Calculated properties

We ran DFT-PBEsol on In2NSc6 (space group Fm-3m) and found that its bulk modulus is 81 GPa.
We ran DFT (r2SCAN) on Sc4HfN5 (space group I4/mmm) and found that its mass per unit volume is 6.25 g/cm^3, its ΔE vs. competing phases is 16 meV/atom, its atomization energy per atom is 6.82 eV per atom and its density of states at the Fermi level is 0.13 per eV per atom.
When Sn2O3 (space group R-3) is calculated with DD-r2SCANH with spin-orbit coupling, the computed energy band gap is 3.94 eV.
We ran hybrid DFT (HSE06) on MgTe3Zn2 (space group Cc) and found that its computed energy band gap is 2.52 eV.
We ran G0W0@r2SCAN, with the vacuum from r2SCAN on the (001) La2O4Sr surface (space group Pnma) and found that its EA (G0W0, most stable surface) is 1.15 eV and its IP (G0W0, most stable surface) is 6.42 eV.
When Er2O2Se (space group P-3m1) is calculated with hybrid DFT (HSE06) (remark: 4f levels left out), the computed energy band gap is 3.13 eV.
We ran hybrid DFT (HSE06) on Ga2GeSe (space group I-42d) and found that its computed smallest direct gap is 1.28 eV.
We ran DFT (r2SCAN) on the (010) Ba6Ga2O surface (space group P21/c) and found that its WF is 2.11 eV.